DFT results

Task: estimate the PBEsol result for Si: the Si(001) surface with 2 F and 1 Si added, structure ace3ce.
Answer: energy from the start -0.15 eV